First-principles data

rev-vdW-DF2//r²SCAN+rVV10 gives the reaction Si-H* + AlEt3 → Si-Et* + AlHEt2 (ligand's swap with surface hydrogen) on Si(100)-(2×1), with one H on each dimer atom (1.18 nm² cell) (remark: not checked against measurements) a barrier height ΔE‡ referenced to the adsorbed reactant state of 0.88 eV, an E_TS relative to the separated reactants of 0.18 eV, an E_a,rev (from adsorbed products) of 0.86 eV and an overall activation energy (maximum energy increase from any state to any later state, including desorption) of 0.88 eV.
r²SCAN-D4//ωB97X-D3(BJ) predicts that the vapor-phase conversion of Sn(CH₃)₄ and SiCl(CH₃)₃ into Sn(CH₃)₃Cl and Si(CH₃)₄ by exchange of ligands (remark: not checked against measurements) has an activation enthalpy at 298 K relative to the separated reactants on the singlet surface of 195.1 kJ/mol.
rev-vdW-DF2 gives the band of the Si-O stretch of OH bonded to Hf and Si (one mode per cell) at the reacting site after the step O-HfCl3* + iPrOH → O-HfCl2(OiPr)* + HCl (earlier: HfCl4 binds at O-H and loses Cl as HCl) on hydroxylated α-cristobalite SiO₂(101) (single silanols, 4.9 OH/nm²) (1.6 nm² cell) (remark: not checked against measurements; the product may have lower forms) an out-of-plane IR intensity per cell of 47 km/mol.
rev-vdW-DF2 predicts that an ordered monolayer of the carboxylic acid C7HF5O2 (R-COOH → RCOO* + ½ H2, R = pentafluorophenyl) on bare Rh(111) substrate (3.22 molecules per nm², 2 per cell) (remark: this kind of calculation missed its lab check; such changes were mostly too negative) has a ΔWF upon coating of -0.01 eV.